When cubic MgRh2Sb (space group Fm-3m) is calculated with r²SCAN, the relative mass loss Δm/m_0 for the first Mg removal step is 2.3 %.
We ran r²SCAN on trigonal Mg2Rh3Bi (space group P-3m1) and found that its relative mass loss Δm/m_0 for the first Mg removal step is 7.4 %.